formula & symmetry & system & method & remark & result \\
\hline
H3PO4-induced splitting of InF2(H2O)-NHIn(OH)2(H2O) (InN model cluster) at its In–N bond under aqueous conditions & - & 3 further explicit waters, etchant at 1 mol/L, a path on which the metal first binds the new group & LC-ωPBE-D3(BJ)/SMD//B3LYP-D4 & this method missed its lab check; the metal has fewer neighbors than in many solids, so may react far more easily than its film; the metal may hold too few waters; ωB97M-V's barriers on metals are below measured ones; forms with a further bridge, which can be much lower, were left out & Gibbs free energy barrier at 25 °C (largest rise from the reactants or any preceding minimum, including off-path minima) 83.9 kJ mol⁻¹; log10 k (Eyring, per bond, k in s⁻¹, 25 °C, 1 M etchant) -1.9 \\
homoepitaxial Ni adatom on Ni(111) under 3% biaxial tensile strain & - & - & r²SCAN+rVV10 & this method missed its lab check on metal adatoms & atomic adsorption energy with respect to the isolated atom (negative means binding) -3.574 eV \\
bixbyite indium oxide & - & pair made of zinc on the indium site and nitrogen on the oxygen site, charge +1, spin 1/2, on the In site with 6 O at a mean 2.19 Å, about C1 symmetry, nucleus: In with 5 O at 2.16 to 2.20 Å and 1 N at 2.27 Å, 2.27 Å from the atom with the most spin & r²SCAN on HSE06 geometries & the isotropic part lacks core polarization & ¹¹⁵In isotropic hyperfine constant -129 MHz; anisotropic ¹¹⁵In hyperfine interaction constant b (A∥ = a + 2b) 3.42 MHz \\
Zn in place of one Zr atom 4.3 Å below the Si-terminated ZrSi2(021) surface & - & axes c < a < b & RPBE on rescaled rev-vdW-DF2 geometries & the same calculation in rev-vdW-DF2 missed its lab check on pure metals; not fully relaxed & Zn_Zr defect formation energy with chemical potentials from solid Zn and solid Zr 4.23 eV; segregation energy relative to the equivalent site 4.6 Å below the surface (negative if this site is favored) 0.35 eV \\
the reaction Al(CH3)2BrCl* → Al(CH3)2Cl* + Br* on Al-terminated D023-ZrAl3(110) & - & - & RPBE//rev-vdW-DF2 & DFT didn't follow the whole path & forward activation barrier from the adsorbed reactant 0.50 eV \\
pristine (-111) facet of m-HfO2 & - & F atom (bonded to 2 Hf of the surface; F-surface Hf 2.11 to 2.14 Å) of the adsorbed product of the step WF5* → WF4* + F* (earlier: WF6 dissociates at its bond to F), coverage 0.76 per nm² & PBEsol ΔSCF on r²SCAN+rVV10 geometries & not checked against measurements; the product may have lower forms & F 1s BE shift (reference: F attached to W in WF6 vapor) -2.91 eV \\
ScF3(100) at its fivefold site & - & reaction Sc(OH)2* + F* + H2O(g) → Sc(OH)3* + HF(g) at a top Sc atom (originally bonded to 5 F), 1.62 nm² cell & HSE06-D3(BJ)//r²SCAN+rVV10 & not checked against measurements; includes a rearrangement of the surface & energy of reaction for ligand uptake 0.58 eV \\
tungsten & Im-3m, cubic & ordered alloy formed by replacing 1 out of every 16 W atoms with V, neutral W15V cell of symmetry Pm-3m, in tension along [100], other stresses relaxed & r2SCAN & - & lateral strain ε_lat parallel to [010] at 15% axial extension -4.3 %; lateral strain ε_lat parallel to [010] at 17.5% axial extension -5.2 %; lateral strain ε_lat parallel to [010] at 18.8% axial extension -5.6 %; lateral strain ε_lat parallel to [010] at 20% axial extension -6.1 % \\